First-principles data

crystal; system; method; remark; areal density of contacts from the film's Hf to the electrode's Ru [per nm²]; shortest length of contacts from the film's Hf to the electrode's Ru [Å]; mean length of contacts from the film's Hf to the electrode's Ru [Å]
RuO2/o-Hf0.5Zr0.5O2/RuO2 stack in short circuit ((001)-oriented Pca2_1 film, O-terminated (100) electrodes); 4 cation planes thick, ordered alloy, rutile RuO2 strained to fit the film, abrupt single-domain model, polarization counted from cubic fluorite, polarity named as it started, at the interface that the polarization points away from; r2SCAN+rVV10; "not checked against measurements; the film distorted out of its phase; the film reconstructed here"; 6.3; 3.01; 3.17
a shorted capacitor of polar (Pca21) HfO2 (001) between O-ended RuO2(100) electrodes; 8 cation planes thick, rutile RuO2 strained to fit the film, abrupt single-domain model, polarization counted from cubic fluorite, at the interface that the polarization points toward; r2SCAN+rVV10; "not checked against measurements; an electrode reconstructed; the film reconstructed here"; 15.3; 2.68; 3.27